DFT results

HSE06 gives Ti2Po3O10 [P-1] an ion-clamped dielectric constant of 5.79, a lowest optical phonon frequency ω<sub>opt</sub>(Γ) of -61 cm-1 and a frequency of the highest optical mode at the Γ point (LO–TO splitting included) of 793 cm-1.